We ran r²SCAN+U on Na2CdUBr8 (space group #10) and found that its valence-band effective DOS at 300 K is 4.2e+20 cm^-3, its VB1–VB2 splitting in the spin channel of the VBM is 0.00 eV and its energy distance to the opposite-spin VBM is 0.38 eV.
When SrZn2Al2 (space group #139) is calculated with r²SCAN, the absolute value of the nuclear quadrupole coupling constant of zinc is 3.42 MHz, the highest Zn NQR frequency is 1.02 MHz, the V_zz at the Al nucleus is -1.21 ×10²¹ V/m², the EFG asymmetry parameter η at the Al site is 0.00, the absolute value of the nuclear quadrupole coupling constant of aluminum is 4.30 MHz and the highest Al NQR frequency is 1.29 MHz.
We ran r²SCAN+U shifted to the HSE06 gap on CaCrF5 (space group P21/c) and found that its refractive index in the long-wavelength limit is 1.48, its electronic dielectric constant is 2.19, its n(589 nm) is 1.49, its double refraction at long wavelengths is 0.020, its birefringence (λ = 589 nm) is 0.020 and its Abbe number is 67.
When Pd5CuZn2 (space group #55) is calculated with r²SCAN, the reflectivity at 450 nm is 55 %, the reflectivity at 550 nm is 57 %, the reflectivity at 633 nm is 60 % and the reflectivity at 650 nm is 61 %.